Within LDA, the (111) surface of Sc3Ir4Zn in P4/mmm is found to have a surface energy of 2.38 J/m2. Within r²SCAN+rVV10, the orthorhombic BaIn2Te4(010) surface in Cccm is found to have a surface energy of 0.43 J/m2. Within r2SCAN, the monoclinic MoNiP3W(201) surface in C2/m (no spin) is found to have a surface energy of 1.63 J/m2. Within r2SCAN, the cubic O8SnZr3(110) surface in P-43m is found to have a surface energy of 1.94 J/m2. The (110) surface of NbW7 in Im-3m was studied in r2SCAN, where its surface energy equals 3.40 J/m2. The (21-31) surface of LuPt2Cu3 in P6/mmm was studied in r²SCAN+rVV10, where its surface energy equals 2.00 J/m2. Within r2SCAN, the (21-30) surface of Cu5Si in P-62m is found to have a surface energy of 1.46 J/m2. The (01-12) surface of Ir2Pt in P-3m1 was studied in r2SCAN, where its surface energy equals 2.40 J/m2. The (111) surface of MnAlCl6 in C2 was studied in r²SCAN+rVV10, where its surface energy equals 0.19 J/m2. The (11-20) surface of Zr5RuSb3 in P63/mcm was studied in PBEsol, where its surface energy equals 1.33 J/m2. Within r2SCAN, the (103) surface of NbBe4 in I4/mmm is found to have a surface energy of 3.06 J/m2. Within r²SCAN+rVV10, the tetragonal Ag2BInS4(102) surface in I-4 is found to have a surface energy of 0.56 J/m2. The (111) surface of Zr2ZnGa3 in Cm was studied in r2SCAN, where its surface energy equals 1.59 J/m2. The (001) surface of ScGa7Se20 in Cm was studied in r²SCAN+rVV10, where its surface energy equals 0.23 J/m2. Within r²SCAN+rVV10, the tetragonal Ca2HgSe5Zn2(001) surface in I-4m2 is found to have a surface energy of 0.33 J/m2. Within r2SCAN, the monoclinic ordered Zn2Zr0.125Ti0.875O4(001) surface in C2/m is found to have a surface energy of 1.15 J/m2. The (10-11) surface of Li5MgPb3 in P63/mcm was studied in r2SCAN, where its surface energy equals 0.57 J/m2. the orthorhombic SbSn4Sr3(001) surface in Cmc2_1 was studied in r²SCAN+rVV10, where its surface energy equals 0.54 J/m2. the hexagonal GdPdZn(11-21) surface in P-62m was studied in r2SCAN, where its surface energy equals 1.13 J/m2. Within r²SCAN+rVV10, the orthorhombic In2NiSc2Sn4(130) surface in Cmmm (no spin) is found to have a surface energy of 1.05 J/m2. Within r2SCAN, the cubic InNi2O4(100) surface in Fd-3m is found to have a surface energy of 1.26 J/m2. Within r2SCAN, the (321) surface of Nb6InBi in Pm-3 is found to have a surface energy of 1.99 J/m2. the tetragonal As2BaOTi2(103) surface in P4/mmm was studied in LDA, where its surface energy equals 1.03 J/m2. The (411) surface of Zr4Sb3 in I-43d was studied in r2SCAN, where its surface energy equals 1.24 J/m2. Within r2SCAN, the tetragonal B4Y(211) surface in P4/mbm is found to have a surface energy of 2.17 J/m2. Within r2SCAN, the orthorhombic B2GeO8Sm2(111) surface in Pbcn is found to have a surface energy of 1.28 J/m2. Within r2SCAN, the α-C2Y(001) surface is found to have a surface energy of 1.16 J/m2. the A15 Mo3Si(100) surface was studied in r²SCAN+rVV10, where its surface energy equals 3.12 J/m2. the monoclinic B4Ba4CaLiO28Si8(110) surface in Cm was studied in r2SCAN, where its surface energy equals 0.90 J/m2. Within r2SCAN, the orthorhombic Ni4PtY(110) surface in Cmmm is found to have a surface energy of 2.08 J/m2. Within r2SCAN, the (11-20) surface of Sr7ZnAl12O24Se2 in R3m is found to have a surface energy of 1.22 J/m2. Within r²SCAN+rVV10, the half-Heusler BiCoZr(100) surface (no spin) (remark: may be polar) is found to have a surface energy of 2.13 J/m2.